DFT results

monoclinic tungsten silicide (W5Si3) (space group C2/c, monoclinic), W-site Ag (Ag_W) (15-fold site), substituted fraction x = 1/20 by r2SCAN+SOC → density of electronic states g(E) within roughly 0.4 eV on either side of the Fermi level 0.520 states/eV per atom
monoclinic ordered Ba2SeI0.5Br0.5 (space group P2/m, monoclinic), Se-site Te (Te_Se) (site 2 of 2), substituted fraction x = 1/8 by HSE06 hybrid DFT → density of electronic states g(E) within roughly 0.4 eV on either side of the Fermi level 0.421 states/eV per atom
tetragonal intermetallic BaAg3In4 (space group P4/mmm, tetragonal) by r2SCAN meta-GGA → density of electronic states g(E) within roughly 0.4 eV on either side of the Fermi level 0.414 states/eV per atom
monoclinic HfSe2TaTe2 (space group P2/m, monoclinic), Hf-site Bi (Bi_Hf), substituted fraction x = 1/4 by rVV10 → density of electronic states g(E) within roughly 0.4 eV on either side of the Fermi level 0.440 states/eV per atom
tetragonal scandium bismuth antimonide (Sc4BiSb2) (space group I-42d, tetragonal), neutral Sb vacancy (V_Sb), 28 atoms per supercell by DFT-LDA → density of electronic states g(E) within roughly 0.4 eV on either side of the Fermi level 1.108 states/eV per atom
tetragonal barium vanadium phosphide (BaV2P2) (space group I4/mmm, tetragonal), vanadium-site Cr (Cr_V), substituted fraction x = 1/10 by HSE12 → density of electronic states g(E) within roughly 0.4 eV on either side of the Fermi level 0.389 states/eV per atom
TaMoSSe3 (space group P3m1), As substituting for S (next to 3 Mo), 1 in 6 by r2SCAN meta-GGA → density of electronic states g(E) within roughly 0.4 eV on either side of the Fermi level 0.440 states/eV per atom
GeSi6C (space group Amm2), Sn substituting for Si (next to 1 C), 1 in 24 by r2SCAN meta-GGA → density of electronic states g(E) within roughly 0.4 eV on either side of the Fermi level 0.095 states/eV per atom
hexagonal tantalum molybdenum nitride (Ta2MoN3) (space group P-6m2, hexagonal), N-site As (As_N) (next to 6 Ta), substituted fraction x = 1/12 by r2SCAN meta-GGA → density of electronic states g(E) within roughly 0.4 eV on either side of the Fermi level 0.323 states/eV per atom
Sc3Ti5N8 (space group R-3m), neutral Ti-on-Sc antisite, 32-atom cell by SOGGA11 → density of electronic states g(E) within roughly 0.4 eV on either side of the Fermi level 0.379 states/eV per atom
La8Si5As (space group I-4), neutral B interstitial, 28-atom cell by HSE06 hybrid DFT → density of electronic states g(E) within roughly 0.4 eV on either side of the Fermi level 0.457 states/eV per atom
hexagonal titanium gallium silicide (Ti6GaSi) (space group P-6m2, hexagonal) by DFT (PBEsol) → density of electronic states g(E) within roughly 0.4 eV on either side of the Fermi level 0.973 states/eV per atom